First-principles data

Ag1 Sn1 Sr1 (Imm2)
functional: hybrid DFT (HSE06)
remark: doubtful: it includes the strain energy of another functional's geometry
formation enthalpy: -0.6 eV atom⁻¹